Simulation summary

We ran r²SCAN on HSE06 geometries on the N–N complex (N_O–N_O) in polar orthorhombic hafnium oxide [Pca2_1] (charge +1, spin 1/2, on the O site with 3 Hf at a mean 2.10 Å and the O site with 3 Hf at a mean 2.10 Å, about C1 symmetry, nucleus: Hf with 5 O at 2.03 to 2.19 Å and 2 N at 2.05 to 2.19 Å, 2.05 Å from the atom with the most spin) (remark: the electron may be partly the host's own; the isotropic part lacks core polarization) and found that its Hf-177 isotropic HFCC is -15.5 MHz and its ¹⁷⁷Hf dipolar HFC A_dip (A∥ = A_iso + 2A_dip) is 1.48 MHz.